Computed values

DFT (r2SCAN) run on NASICON-type NaO12P3Sn2 [R-3, rhombohedral] finished: average volume per atom = 13.2 A^3/atom
DFT (r2SCAN) run on CrMg2Pt9 [P4/mmm, tetragonal] finished: density of states at the Fermi energy = 0.92 per eV per atom
r2SCAN+rVV10 run on InS2Ta [P63/mmc, hexagonal] finished: λ_dip (reflectance) = 600 nm, reflectivity at the dip wavelength = 32 %
DFT (r2SCAN) run on Fe3Mn2 [P4/mmm, tetragonal] finished: formation enthalpy = 0.12 eV/atom